monoclinic BiSb$_3$O$_6$ (Cm, No. 8); rev-vdW-DF2; volume: 18 Å3/atom